Simulation summary

Mg<sub>5</sub>Zn<sub>3</sub>O<sub>8</sub> [P3m1] | r²SCAN | cell parameter a 3.470 Å | cell length c 17.02 Å
Eu<sub>5</sub>Pd<sub>2</sub> [C2/c] | GGA-PBEsol | cell parameter a 16.54 Å | unit cell dimension b 6.595 Å | cell length c 7.627 Å | calculated density 7.829 g/cm^3 | avg. NN distance r<sub>NN</sub> 2.956 Å | angle β between the conventional lattice vectors a and c 97.31 deg
RbGeF<sub>2</sub>Cl [P2<sub>1</sub>/m] | r²SCAN | cell parameter a 5.562 Å | unit cell dimension b 6.137 Å | cell length c 7.355 Å
Cd<sub>4</sub>MnS<sub>4</sub>Se [I-4] | HSE | cell parameter a 9.305 Å | cell length c 5.885 Å | calculated density 4.639 g/cm^3 | avg. NN distance r<sub>NN</sub> 2.510 Å | min. internuclear distance 2.452 Å
In<sub>5</sub>Ga<sub>3</sub>Se<sub>8</sub> [Pm] | r²SCAN+D3(BJ) | cell parameter a 6.792 Å | unit cell dimension b 3.911 Å | cell length c 16.61 Å
Zr<sub>5</sub>Ga<sub>3</sub> [P6<sub>3</sub>/mcm], substitutional vanadium impurity at the zirconium site (8-fold site), on 1 of 20 sublattice sites | r²SCAN | cell parameter a 8.081 Å | cell length c 5.659 Å | ⟨d⟩ from the doped site to its 8 NNs 2.758 Å | ΔV<sub>atom</sub>/V<sub>atom</sub> -1.946 %
Y2C3N6 [C2/m], Ge substituting for N (site 3 of 3), 1 in 18 | HSE | cell parameter a 14.35 Å | unit cell dimension b 3.950 Å | cell length c 5.256 Å | average distance from the dopant site to its nearest neighbor 1.755 Å | ΔV<sub>atom</sub>/V<sub>atom</sub> 5.598 %
PbIn<sub>2</sub>O<sub>4</sub> [Fd-3m] | HSE | cell parameter a 9.486 Å | calculated density 7.793 g/cm^3 | avg. NN distance r<sub>NN</sub> 2.230 Å | average nearest-neighbor distance around In (CN = 6) 2.209 Å
Rb2AuCl [R-3m], Se substituting for Cl, 1 in 7 | HSE | cell parameter a 4.897 Å | cell length c 23.98 Å | ⟨d⟩ from the doped site to its 6 NNs 3.512 Å | ΔV<sub>atom</sub>/V<sub>atom</sub> 1.469 %
Ba<sub>2</sub>Au<sub>4</sub>Sn<sub>3</sub>Sb [C222], substitutional cesium impurity at the barium site, on 1 of 6 sublattice sites | GGA-PBEsol | cell parameter a 6.865 Å | unit cell dimension b 6.848 Å | cell length c 11.03 Å | ⟨d⟩ from the doped site to its 16 NNs 3.711 Å | ΔV<sub>atom</sub>/V<sub>atom</sub> 0.842 %
C15 NbCr<sub>2</sub>, substitutional silver impurity at the niobium site, on 1 of 8 sublattice sites | r²SCAN | cell parameter a 6.898 Å | ⟨d⟩ from the doped site to its 16 NNs 2.875 Å | ΔV<sub>atom</sub>/V<sub>atom</sub> -0.663 %
tetragonal Fe<sub>2</sub>B [I4/mcm] | GGA-PBEsol | cell parameter a 5.008 Å | cell length c 4.179 Å; vs experiment: a = 5.1, c = 4.24 Å (CuAl2 type (C16))
FeRhSe<sub>2</sub> [P-4m2], substitutional tellurium impurity at the selenium site, Te doping level: 25% | rVV10 | cell parameter a 3.897 Å | cell length c 5.552 Å | ⟨d⟩ from the doped site to its 4 NNs 2.581 Å | ΔV<sub>atom</sub>/V<sub>atom</sub> 5.030 %
BeH<sub>2</sub>O<sub>2</sub> [P2<sub>1</sub>2<sub>1</sub>2<sub>1</sub>], substitutional arsenic impurity at the oxygen site (site 2 of 2), on 1 of 16 sublattice sites | HSE | cell parameter a 4.946 Å | unit cell dimension b 4.685 Å | cell length c 7.268 Å | average distance from the dopant site to its nearest neighbor 1.503 Å | ΔV<sub>atom</sub>/V<sub>atom</sub> 14.45 %
CoGe<sub>2</sub> [C2/m] | r²SCAN | cell parameter a 8.319 Å | unit cell dimension b 3.394 Å | cell length c 7.017 Å | calculated density 7.923 g/cm^3 | avg. NN distance r<sub>NN</sub> 2.394 Å | angle β between the conventional lattice vectors a and c 120.2 deg; vs experiment: CoGe2 (face-centered orthorhombic): density = 7.5 g/cm³
CoPSe [P2<sub>1</sub>3] | r²SCAN | cell parameter a 5.583 Å | calculated density 6.446 g/cm^3 | avg. NN distance r<sub>NN</sub> 2.281 Å | min. internuclear distance 2.271 Å; vs experiment: CoPSe (pyrite-type derivative, Pa-3): density = 6.29 g/cm³ (298 K, high-pressure modification, X-ray density)
AgGaSn<sub>2</sub> [P4/mmm], substitutional germanium impurity at the tin site, Ge doping level: 5% | r²SCAN | cell parameter a 3.256 Å | cell length c 8.326 Å | ⟨d⟩ from the doped site to its 12 NNs 3.061 Å | ΔV<sub>atom</sub>/V<sub>atom</sub> -1.414 %
MoRu2Ni [P4/mmm] | r²SCAN | cell parameter a 3.810 Å | cell length c 3.644 Å
LiCa4B3N6 [Im-3m], Ge substituting for B, 1 in 6 | r²SCAN | cell parameter a 7.200 Å | ⟨d⟩ from the doped site to its 2 NNs 1.726 Å | ΔV<sub>atom</sub>/V<sub>atom</sub> 4.437 %
Mg<sub>2</sub>Pb<sub>3</sub>S<sub>3</sub>Se<sub>2</sub> [Cm] | r²SCAN | cell parameter a 7.022 Å | unit cell dimension b 4.054 Å | cell length c 17.11 Å
CdCr<sub>2</sub>S<sub>4</sub> [I4<sub>1</sub>/amd], substitutional antimony impurity at the cadmium site, on 1 of 4 sublattice sites | r²SCAN | cell parameter a 7.338 Å | cell length c 10.32 Å | ⟨d⟩ from the doped site to its 4 NNs 2.585 Å | ΔV<sub>atom</sub>/V<sub>atom</sub> 2.166 %
HfZr<sub>2</sub>B<sub>6</sub> [P-31m] | r²SCAN | cell parameter a 5.469 Å | cell length c 3.526 Å
Sr<sub>2</sub>SnO<sub>4</sub> [P4<sub>2</sub>/ncm], substitutional zinc impurity at the tin site, on 1 of 4 sublattice sites | r²SCAN | cell parameter a 5.710 Å | cell length c 12.55 Å | ⟨d⟩ from the doped site to its 6 NNs 2.023 Å | ΔV<sub>atom</sub>/V<sub>atom</sub> -1.806 %
CuO [P4<sub>2</sub>/mmc], substitutional manganese impurity at the copper site, on 1 of 16 sublattice sites | r²SCAN | cell parameter a 2.884 Å | cell length c 5.184 Å | ⟨d⟩ from the doped site to its 4 NNs 1.888 Å | ΔV<sub>atom</sub>/V<sub>atom</sub> 0.452 %